[r2SCAN on r2SCAN+rVV10 geometries] fluorinated (001)-oriented m-HfO2 slab with 7.6 bridge-bonded F atoms per nm², F atom (in C5HF6O2; bonded to C; F-C 1.33 Å; one of 3 alike) of reacted hexafluoroacetylacetone (enol) (split into C5HF6O2 (on Hf) and H (on O)), adsorbate coverage of 0.95 per nm² (remark: one of several forms of this termination; the surface is metastable, as it has a lower form; other products may be lower): initial-state Bader charge of F (no core hole) = -0.65 e, Bader charge of F with the core hole (hole charge included) = 0.08 e, Bader electrons gained by the adsorbate upon core-hole creation (overestimates the charge transfer) = 0.09, range (max − min) of F 1s shifts over like atoms in the initial-state approximation = 0.10 eV